Computed values

formula	system	theory	remark	result
the reaction Al(CH3)2Cl* → Al(CH3)2* + Cl* on Al/Co-terminated CoAl(110) precovered with 14.3 Al per nm²	0.91 nm² cell	r2SCAN+rVV10//rev-vdW-DF2	the same calculation in rev-vdW-DF2 missed its lab check on clean surfaces' barriers; an adsorbed state may be short-lived; the slab's lower magnetic state isn't used; further bonds break past the saddle; the top lies below the separated reactants or products	E$_{TS}$ − E(separately adsorbed products) -0.04 eV
*CH$_3$CH$_2$I → *CH$_3$CHI + *H on Mo(110) predosed with iodine to 5.3 atoms nm⁻²	1.12 nm² surface supercell	optB88-vdW//rev-vdW-DF2	the same calculation in rev-vdW-DF2 missed its lab check on clean surfaces' barriers; the layer rearranges into a higher form than its reference, and a lower one may exist; the barrier may be too high, as the path starts above the reactants' lowest state	E$_{TS}$ − E(separately adsorbed products) 0.75 eV
SiH$_2$I$_2$* dissociation to SiHI$_2$* and H* on the Ni/Si-terminated NiSi(111) surface at a preadsorbed Ni coverage of 7.8 nm⁻²	1.16 nm² surface supercell	r2SCAN+rVV10//rev-vdW-DF2	the same calculation in rev-vdW-DF2 missed its lab check on clean surfaces' barriers; an adsorbate has partly split; an adsorbed state may be short-lived; the path may rise further; only an estimate, as no saddle converged; further bonds break past the saddle; the top lies below the separated reactants or products	E$_{TS}$ − E(separately adsorbed products) -0.20 eV
elementary step N(CH$_3$)$_2$* → CH$_3$NCH$_2$* + H* on the Al termination of Al$_3$Ti(110) at 11.4 nm⁻² C precoverage	1.4 nm² surface supercell	RPBE//rev-vdW-DF2	the surface itself rearranges; the barrier may be too high, as the path starts above the reactants' lowest state; may include a further rebuilding of the surface	E$_{TS}$ − E(separately adsorbed products) 0.57 eV
the reaction SiH3Cl* → SiH2Cl* + H* on Si-terminated C54-TiSi2(111) precovered with 1.7 C6H6 per nm²	1.82 nm² cell	r2SCAN+rVV10//rev-vdW-DF2	the same calculation in rev-vdW-DF2 missed its lab check on clean surfaces' barriers	E$_{TS}$ − E(separately adsorbed products) 0.53 eV; energy of the activated complex relative to the reactant in the gas phase -0.49 eV
reaction SiH3Cl* → SiH3* + Cl* on Si-terminated tetragonal MoSi2(112) precovered with 3.6 (Cp) per nm²	1.65 nm² surface supercell	r2SCAN+rVV10//rev-vdW-DF2	the same calculation in rev-vdW-DF2 missed its lab check on clean surfaces' barriers; the layer rearranges into a higher form than its reference, and a lower one may exist; the barrier may be too high, as the path starts above the reactants' lowest state; the search may have missed a lower arrangement of the layer	E$_{TS}$ − E(separately adsorbed products) 1.81 eV
reaction Si3H8* + Cl* → SiH3SiH2SiH2* + HCl* on Ru/Si-terminated CsCl-type RuSi(110) precovered with 7.2 Cl per nm²	0.97 nm² surface supercell	r2SCAN+rVV10//rev-vdW-DF2	the same calculation in rev-vdW-DF2 missed its lab check on clean surfaces' barriers; an adsorbed state may be short-lived; the surface itself rearranges; the layer rearranges into a higher form than its reference, and a lower one may exist; the barrier may be too high, as the path starts above the reactants' lowest state; the barrier may be too low, as DFT didn't follow the whole path	E$_{TS}$ − E(separately adsorbed products) 1.65 eV
reaction SiHCl3* → SiHCl2* + Cl* on Si-terminated PtSi(011) (axes b < a < c) precovered with 6.3 Cl per nm²	1.58 nm² surface supercell	optB88-vdW//rev-vdW-DF2	the same calculation in rev-vdW-DF2 missed its lab check on clean surfaces' barriers; the layer rearranges into a higher form than its reference, and a lower one may exist; the barrier may be too high, as the path starts above the reactants' lowest state; the surface itself rearranges	E$_{TS}$ − E(separately adsorbed products) 1.54 eV
elementary step SiH$_4$* → SiH$_3$* + H* on the Si termination of NbSi$_2$(10$\bar{1}$2) at 16.9 nm⁻² Nb precoverage	1.53 nm² surface supercell	r2SCAN+rVV10//rev-vdW-DF2	the same calculation in rev-vdW-DF2 missed its lab check on clean surfaces' barriers; the surface itself rearranges; the layer rearranges into a lower form than its reference; an adsorbed state may be short-lived; counts from the reactant's rearranged layer; the layer is metastable	E$_{TS}$ − E(separately adsorbed products) 0.94 eV
elementary step SiCl$_2$* → SiCl* + Cl* on the Si termination of Mo$_3$Si(110) at 14.8 nm⁻² F precoverage	1.35 nm² surface supercell	r2SCAN+rVV10//rev-vdW-DF2	the same calculation in rev-vdW-DF2 missed its lab check on clean surfaces' barriers; the surface itself rearranges; the layer rearranges into a higher form than its reference, and a lower one may exist; the layer has a lower arrangement that the search missed; the barrier may be too high, as the path starts above the reactants' lowest state; counts from the reactant's rearranged layer; the top may be too high, as its layer is in a higher form than the reactant's; may include a further rebuilding of the surface; only an estimate, as no saddle converged	E$_{TS}$ − E(separately adsorbed products) 0.95 eV
AlH(CH$_3$)$_2$* → Al(CH$_3$)$_2$* + H* on Al/Ni-terminated NiAl(110) with 3.2 preadsorbed CH$_2$CHCH$_2$ per nm²	0.94 nm² surface supercell	optB88-vdW//rev-vdW-DF2	the same calculation in rev-vdW-DF2 missed its lab check on clean surfaces' barriers; the layer rearranges into a lower form than its reference	E$_{TS}$ − E(separately adsorbed products) 0.30 eV
SiCl$_4$(ads) → SiCl$_3$(ads) + Cl(ads) on WSi$_2$(112) (tetragonal, Si termination, O precoverage 2.4 nm⁻²)	1.24 nm² surface supercell	RPBE//rev-vdW-DF2	the surface itself rearranges; the layer has a lower arrangement that the search missed; counts from the reactant's rearranged layer; the top may be too high, as its layer is in a higher form than the reactant's	E$_{TS}$ − E(separately adsorbed products) 2.59 eV
the reaction SiH3Cl* → SiH2Cl* + H* on Si-terminated MnP-type RhSi(011) (axes b < a < c) precovered with 8.8 Cl per nm²	1.58 nm² cell	optB88-vdW//rev-vdW-DF2	the same calculation in rev-vdW-DF2 missed its lab check on clean surfaces' barriers; the layer rearranges into a higher form than its reference, and a lower one may exist; an adsorbed state may be short-lived	E$_{TS}$ − E(separately adsorbed products) 1.19 eV
Si$_2$H$_6$* → SiH$_3$SiH$_2$* + H* on CoSi(100) (Co/Si-terminated) with 1.3 nm⁻² of preadsorbed N,N'-diisopropylacetamidinate	1.56 nm² cell, iPr-amd: N,N'-diisopropylacetamidinate	optB88-vdW//rev-vdW-DF2	the same calculation in rev-vdW-DF2 missed its lab check on clean surfaces' barriers	E$_{TS}$ − E(separately adsorbed products) 1.07 eV; energy of the activated complex relative to the reactant in the gas phase -1.54 eV
reaction SiHCl$_3$* → SiHCl$_2$* + Cl* on Ni-terminated δ-Ni$_2$Si(100) (axes b < a < c) precovered with 2.9 CH$_2$CHCH$_2$ per nm²	1.05 nm² surface supercell	optB88-vdW//rev-vdW-DF2	the same calculation in rev-vdW-DF2 missed its lab check on clean surfaces' barriers; the barrier may be too high, as the path starts above the reactants' lowest state; the layer rearranges into a higher form than its reference, and a lower one may exist	E$_{TS}$ − E(separately adsorbed products) 1.12 eV; energy of the activated complex relative to the reactant in the gas phase -0.23 eV; transition-state destabilization relative to the clean surface, both energies referenced to the gas (positive = less stable) 1.00 eV
H$_2$O$_2$(ads) → 2 OH(ads) on Ir(111) with 7.8 preadsorbed Cl atoms per nm²	1.03 nm² surface supercell	RPBE//rev-vdW-DF2	the layer rearranges into a higher form than its reference, and a lower one may exist; the saddle has no imaginary mode on a rigid slab; the search may have missed a lower arrangement of the layer; the saddle is mainly another motion than the bond's breaking	E$_{TS}$ − E(separately adsorbed products) 1.95 eV